Fe3PtNi3 (100) (space group I4mm), 6.4 Å thick by GGA-PBEsol (remark: doubtful: the cell's symmetry or starting geometry may have kept it from a lower structure) => work function Φ 4.60 eV
Mg2Pd3As2 (100) (space group C2/m), 9.5 Å thick by DFT-LDA (remark: doubtful: it includes the strain energy of another functional's geometry) => surface energy per unit area 0.93 J/m²
chalcopyrite ZnSnP2 (space group I-42d), point defect Nb_Sn, sublattice concentration 1/8 by r²SCAN => M_tot per cell 1 μB, highest spin moment of any atom 0.629 μB
CoAg4Al3 (space group R3m), neutral Ag vacancy (site 4 of 4), 32-atom cell by GGA-PBEsol => mean radial displacement of the defect's first coordination shell (positive outward) -0.008 Å, maximum change in position of a host atom 0.084 Å
V2MoS6 (space group C2/m), isolated sheet, thickness of 2 layers by r2SCAN+D3(BJ) => mean nearest-neighbour distance 2.308 Å, geometric thickness (center to center of the outermost atoms) 9.128 Å, mean interlayer spacing ⟨d⟩ 5.981 Å
CsNa2TaS4 (space group I-42m) by TM => effective mass of electrons 1.04 mₑ
Hf2CN4 (space group P-3m1), (10-11) surface, 5.7 Å film by r2SCAN+D3(BJ)-ATM => electron affinity χ 2.63 eV
CaMg2La (space group Fm-3m), point defect Vac_Mg⁰, periodic cell with 32 atoms by HSE => electronic density of states near the Fermi level (within about 0.4 eV) 0.703 states/eV per atom
Cd3HgSeS3 (space group Amm2) by Stillinger-Weber (force field) => S-wave velocity of the polycrystalline material 2.440 km s⁻¹, Debye temperature (elastic) 273.9 K
NaTaN2 (110) (space group I-42d), 11.3 Å thick by r2SCAN+D3(BJ)-ATM => electron affinity χ 2.65 eV
YWO4 (space group Cmmm), neutral W-on-Y antisite, 24-atom cell, from the pure elements by MS-PBEl (remark: doubtful: it includes the strain energy of another functional's geometry) => formation enthalpy 6.21 eV
Zr2Pt2GaSb (space group I-42d) by r²SCAN => heat of formation -1.15 eV/atom
Ga4Al4AsSb7 (space group Cm), point defect Ge_Al (site 4 of 4), sublattice concentration 1/12 by HSE => calculated largest spacing between adjacent energy levels near the Fermi level 0.747 eV, calculated ε(lowest unoccupied) − ε(highest occupied) 0.000 eV
NiSi2 (space group Fm-3m), Co substituting for Si, 1 in 32 by r²SCAN => electronic density of states near the Fermi level (within about 0.4 eV) 0.265 states/eV per atom
AuAg3In2 (space group P3m1), point defect Cd_Ag (site 4 of 6), sublattice concentration 1/24 by r²SCAN => length of lattice vector a 3.052 Å, unit-cell edge length c 29.44 Å, average of the 12 shortest interatomic distances from the doping site 3.039 Å, lattice volume change on a per-atom basis 0.408 %
SrGa2S2Se2 (space group Cccm), point defect S_Se⁰, periodic cell with 42 atoms by DD-PBE0 => calculated largest spacing between adjacent energy levels near the Fermi level 3.544 eV, calculated ε(lowest unoccupied) − ε(highest occupied) 3.544 eV